{"formula": "In₀.₅Ga₀.₅As/InP(001) with the In₀.₅Ga₀.₅As coherently strained to the substrate", "case": "mean line of the regular In atoms inside the InP in a stack", "xc": "r²SCAN ΔSCF on HSE06 geometries", "remark": "one small model of the interface; the alloy is an ordered stand-in; includes this model's interface dipole", "difference of the In 3d binding energy from that of gaseous InCl3 (the solid's counted from the valence band maximum of In0.5Ga0.5As, and the gas's from the vacuum level) [eV]": -9.12}